First-principles data

Compound	System	Method	Remark	Minimum segregation energy over all sites, relative to a substitutional site in bulk WSi<sub>2</sub> (negative if bound) [eV]
C substituting for Si at the coincidence interface of tetragonal WSi2(110) with N-terminated TiN(111)	one solute atom per 0.71 nm², matched at 4:9 surface cells, rotated by 0.2°, TiN strained by 1.2% and 0.4%	DFT-PBEsol	not checked against measurements; an idealized interface, with no sites tried inside the TiN	-2.64